{"formula": "cubic CaTe (100)/tetragonal SnO2 (100) interface", "xc": "r2SCAN+rVV10 with HSE06 band edges", "valence offset (film less substrate) [eV]": 3.52, "conduction offset (film less substrate) [eV]": 2.70}
{"formula": "Ti3La electrode on a-ZrO2", "xc": "r2SCAN with HSE06 band edges", "remark": "a learned potential made the glass; doubtful", "hole barrier [eV]": 4.32}
{"formula": "Ta3Al2C", "sg": "P4132", "xc": "r²SCAN", "bulk modulus [GPa]": 219}
{"formula": "film of Pd (111) on B-type pentoxide-structured Ta2O5 (100)", "xc": "r2SCAN+rVV10", "remark": "this method failed a lab check: a work of adhesion's change between two substrates", "work of separation [J/m²]": 1.03, "work of adhesion (at most twice the metal's surface energy) [J/m²]": 1.03, "contact angle [degrees]": 117}
{"formula": "tetragonal Nd2O2Te (103) with a TiSi2 (010) [Fddd] overlayer, coincidence cell 2", "xc": "r2SCAN+rVV10", "remark": "this method failed a lab check: work of separation", "work of separation [J/m²]": 1.11}
{"formula": "hexagonal K3As (10-10)/anosovite-type Ta3N5 (110) interface", "xc": "r2SCAN+rVV10 with HSE06 band edges", "valence offset (film less substrate) [eV]": 1.54, "conduction offset (film less substrate) [eV]": 0.0321}
{"formula": "cubic NdB6 (111) with a face-centered cubic Al (111) overlayer", "xc": "r2SCAN+rVV10", "work of separation [J/m²]": 1.40, "shortest distance across [Å]": 2.24, "contact potential [eV]": -0.00565}
{"formula": "InP/CdS0.375Se0.625 on InP(110)", "xc": "HSE06 + SOC", "hole barrier from the first layer into the second [eV]": 0.436, "calculated first layer's gap [eV]": 1.38, "calculated second layer's gap [eV]": 1.56}
{"formula": "β-Al0.25In0.5Ga1.25O3/β-AlIn0.5Ga0.5O3 on a (001) β-Al0.25In0.5Ga1.25O3 substrate", "xc": "a dielectric-dependent hybrid + SOC", "remark": "this method failed a lab check: barrier for holes", "hole barrier from the first layer into the second [eV]": 0.257}
{"formula": "cubic AlP (110) with a tetragonal MoSi2 (001) overlayer", "xc": "r2SCAN+rVV10 with HSE06 band edges", "remark": "this method failed a lab check: a barrier's change between two metals on one substrate", "electron barrier [eV]": 0.866, "hole barrier [eV]": 1.40}
{"formula": "cubic InAs (100)/hexagonal MoTe2 (0001) interface, coincidence cell 2", "xc": "r2SCAN+rVV10 with HSE06 band edges", "valence offset (film less substrate) [eV]": 0.712, "conduction offset (film less substrate) [eV]": -0.206}
{"formula": "tetragonal La2Pd2O5 (110)/trigonal SiO2 (10-10) interface", "xc": "r2SCAN+rVV10 with HSE06 band edges", "valence offset (film less substrate) [eV]": 3.20, "conduction offset (film less substrate) [eV]": -1.80}
{"formula": "BaCd electrode on a-HfO2", "xc": "r²SCAN", "remark": "a learned potential made the glass; this method failed a lab check: effective work function on HfO₂", "effective work function [eV]": 3.18}
{"formula": "tetragonal HgCdTe2 (001) [zincblende (100)] with a β-Mn-type Mo3Al2C (100) overlayer", "xc": "r2SCAN+rVV10 with HSE06 band edges", "remark": "this method failed a lab check: a barrier's change between two metals on one substrate", "electron barrier [eV]": -0.121, "hole barrier [eV]": 0.554}
{"formula": "tetragonal Nb4O5 (101) with a trigonal Ta2C (10-10) overlayer", "xc": "r2SCAN+rVV10", "work of separation [J/m²]": 3.79, "shortest distance across [Å]": 2.06, "contact potential [eV]": 0.570}
{"formula": "Fm-3m Au(111) on Pnnm OsP2(001)", "xc": "r2SCAN+rVV10", "shortest distance across [Å]": 2.41, "interface dipole [eV]": 0.0474}